{"formula": "trigonal In₈Te₃Se₄S", "sg": "P3m1, no. 156", "case": "P replacing Se (site 3 of 4), site fraction 1/12", "xc": "HSE06+D3(BJ)", "remark": "doubtful", "calculated max. energy gap near E_F [eV]": 0.557, "total spin magnetic moment of the cell [μ_B]": 1}
{"formula": "In4Ga3P7", "sg": "R3m", "case": "As substituting for P (site 7 of 7), 1 in 21", "xc": "LDA", "remark": "doubtful: it includes the strain energy of another functional's geometry", "substitution energy E_sub [eV]": 0.09}
{"formula": "tetragonal Mg₄YPt₂", "sg": "P4₂/mnm, no. 136", "case": "neutral B interstitial, 28 atoms per supercell, pure elements as reference", "xc": "AM05", "remark": "doubtful: it includes the strain energy of another functional's geometry", "E_f [eV]": 0.83}
{"formula": "hexagonal AlB₂", "sg": "P6/mmm, no. 191", "case": "(112̄0) face, d_slab = 4.5 Å", "xc": "r2SCAN", "surface energy σ [J m-2]": 2.32}
{"formula": "rhombohedral Ba₆IrPtAu₂", "sg": "R3, no. 146", "case": "neutral interstitial Pt, 30 atoms per supercell, pure elements as reference", "xc": "r2SCAN+D3(BJ)-ATM+SOC", "remark": "doubtful: it includes the strain energy of another functional's geometry", "E_f [eV]": -1.06}
{"formula": "MnCo3", "sg": "P-6m2", "case": "neutral Co-on-Mn antisite, 36-atom cell", "xc": "PBEsol", "remark": "doubtful", "mean outward NN displacement Δr around the defect [angstrom]": 0.003, "maximum host-atom displacement [angstrom]": 0.010}
{"formula": "tetragonal Sr₂Ag₅Ga₃", "sg": "P4̄m2, no. 115", "case": "neutral Ga-on-Ag antisite defect (site 2 of 4), calculated in a cell of 30 atoms", "xc": "LDA", "electronic density of states near the Fermi level (within about 0.4 eV) [states/eV per atom]": 0.398}
{"formula": "rhombohedral Fe₃CoNi", "sg": "R3m, no. 160", "xc": "r2SCAN", "remark": "not the ground state", "electronic density of states near the Fermi level (within about 0.2 eV) [states/eV per atom]": 0.825, "spin polarization near the Fermi level [%]": -68.89, "maximum atom-resolved spin moment [μ_B]": 2.804}
{"formula": "monoclinic Al₇InB₂N₄As₆", "sg": "Pm, no. 6", "xc": "HSE06", "calculated VBM–CBM gap [eV]": 0.00}
{"formula": "monoclinic Sr₄O₃F₂", "sg": "C2/m, no. 12", "case": "(1 1 0) face, d_slab = 10.2 Å", "xc": "PBEsol+D3", "surface energy σ [J m-2]": 1.43}
{"formula": "monoclinic Na₂TlInS₄", "sg": "P2/m, no. 10", "case": "neutral Na monovacancy (site 2 of 2), 32 atoms per supercell, pure elements as reference", "xc": "rVV10", "remark": "doubtful: it includes the strain energy of another functional's geometry", "E_f [eV]": 3.17}
{"formula": "rhombohedral Ta₄Mo₂RuCo", "sg": "R3̄m, no. 166", "case": "Ti replacing Mo, site fraction 1/8", "xc": "r2SCAN", "lattice constant a [angstrom]": 4.480, "c-axis lattice parameter [angstrom]": 21.96, "average bond length at the dopant site (8 nearest neighbors) [angstrom]": 2.771, "relative change in mean atomic volume [%]": 0.172}
{"formula": "rhombohedral CdInPS", "sg": "R3m, no. 160", "case": "(112̄0) face, d_slab = 6.2 Å", "xc": "HSE03", "remark": "doubtful: it includes the strain energy of another functional's geometry", "surface energy σ [J m-2]": 0.56}
{"formula": "ZrPtZnIn", "case": "(110) slab, t ≈ 9 Å, outermost In atoms replaced with Cd", "xc": "HSE06", "remark": "doubtful: this k-mesh is coarse for a metal", "workfunction [eV]": 4.37}
{"formula": "trigonal Nb₁₀Ge₇", "sg": "P3̄1m, no. 162", "case": "(112̄0) face, d_slab = 7.8 Å", "xc": "r2SCAN", "calculated VBM–CBM gap [eV]": 0.00}
{"formula": "Ca₃Pd", "case": "(010) slab, t ≈ 10 Å, outermost Ca atoms replaced with Sr", "xc": "PBEsol", "workfunction [eV]": 2.50}
{"formula": "MgY2Rh3", "sg": "P-3m1", "case": "(10-10) surface, 8.1 Å film", "xc": "HSE06", "calculated VBM–CBM gap [eV]": 0.00}
{"formula": "orthorhombic Ag₄CuIn", "sg": "Amm2, no. 38", "case": "(0 1 0) face, d_slab = 8.8 Å", "xc": "MS-PBEl", "workfunction [eV]": 3.94}
{"formula": "orthorhombic In₈Bi₇P", "sg": "Imm2, no. 44", "xc": "r2SCAN", "ΔE_mix vs. P42/mnm InBi and P42/mnm InP [meV atom⁻¹]": 30.91}
{"formula": "orthorhombic HfCrSi", "sg": "Pnma, no. 62", "case": "(1 0 0) face, d_slab = 13.3 Å", "xc": "BLYP", "magnetic moment per atom [Bohr magnetons per atom]": 0.27}
{"formula": "tetragonal In₄GaNAs₄", "sg": "I4̄, no. 82", "case": "neutral In-on-As antisite defect, calculated in a cell of 30 atoms", "xc": "HSE06", "calculated gap between the highest occupied and lowest unoccupied levels [eV]": 0.075}
{"formula": "BeH2", "sg": "I-42d", "case": "neutral H vacancy, 48-atom cell, Be-rich", "xc": "r2SCAN+D4", "remark": "doubtful: it includes the strain energy of another functional's geometry", "E_f [eV]": 1.56}
{"formula": "monoclinic IrNi₅", "sg": "Cm, no. 8", "case": "(0 1 0) face, d_slab = 5.1 Å", "xc": "r2SCAN", "workfunction [eV]": 4.37}
{"formula": "cubic NbCr", "sg": "Pm3̄m, no. 221", "case": "neutral Cr-on-Nb antisite defect, calculated in a cell of 32 atoms", "xc": "r2SCAN", "mean outward NN displacement Δr around the defect [angstrom]": -0.062, "maximum host-atom displacement [angstrom]": 0.062}